Within DFT-r2SCAN, Y₂CoRu₃ (R3̄m, No. 166) is found to have an elongation of the equilibrium shape of 1, a flatness of the equilibrium shape of 1.02, a share of the equilibrium shape on its main form of face of 22 %, a mean surface energy of the equilibrium shape of 1.94 J/m², a formation energy of a 5 nm particle of -0.007 eV per atom and a sphericity of the equilibrium shape of 0.98.
Mn₅Co₃ (Cmmm, No. 65) was studied in DFT-r2SCAN, where its elongation of the equilibrium shape equals 1.01, its flatness of the equilibrium shape equals 1.01, its mean surface energy of the equilibrium shape equals 2.297 J/m², its formation energy of a 5 nm particle equals 0.056 eV per atom and its sphericity of the equilibrium shape equals 0.96.
Within r2SCAN+rVV10, NbCuGa₂ (P4/mmm, No. 123) is found to have an elongation of the equilibrium shape of 1.12, a flatness of the equilibrium shape of 1, a share of the equilibrium shape on its main form of face of 41 %, a mean surface energy of the equilibrium shape of 2.018 J/m², a formation energy of a 5 nm particle of -0.103 eV per atom and a sphericity of the equilibrium shape of 0.96.
B20 CoSi (P2₁3, No. 198) was studied in r2SCAN+rVV10, where its elongation of the equilibrium shape equals 1, its flatness of the equilibrium shape equals 1, its mean surface energy of the equilibrium shape equals 2.502 J/m², its formation energy of a 5 nm particle equals -0.299 eV per atom and its sphericity of the equilibrium shape equals 0.96.
Within r2SCAN+rVV10, K3AuGe4 (Pmmn) is found to have an elongation of the equilibrium shape of 1.556, a flatness of the equilibrium shape of 1.13, a share of the equilibrium shape on its main form of face of 42 %, a mean surface energy of the equilibrium shape of 0.43 J/m², a formation energy of a 5 nm particle of -0.191 eV per atom and a sphericity of the equilibrium shape of 0.90.
Within r2SCAN+rVV10, PtAu₂Sn₄ (C2/m, No. 12) is found to have an elongation of the equilibrium shape of 1.01, a flatness of the equilibrium shape of 1.176, a share of the equilibrium shape on its main form of face of 18 %, a mean surface energy of the equilibrium shape of 1.01 J/m², a formation energy of a 5 nm particle of -0.088 eV per atom and a sphericity of the equilibrium shape of 0.95.
Within DFT-r2SCAN, Zr₂V₃Si₄ (P2₁/c, No. 14) is found to have an elongation of the equilibrium shape of 1.02, a flatness of the equilibrium shape of 1.08, a share of the equilibrium shape on its main form of face of 19 %, a mean surface energy of the equilibrium shape of 2.29 J/m², a formation energy of a 5 nm particle of -0.567 eV per atom and a sphericity of the equilibrium shape of 0.96.
VW₂B₄ (Immm, No. 71) was studied in DFT-r2SCAN, where its elongation of the equilibrium shape equals 1.06, its flatness of the equilibrium shape equals 1.11, its share of the equilibrium shape on its main form of face equals 62.6 %, its mean surface energy of the equilibrium shape equals 2.33 J/m² and its formation energy of a 5 nm particle equals -0.341 eV per atom.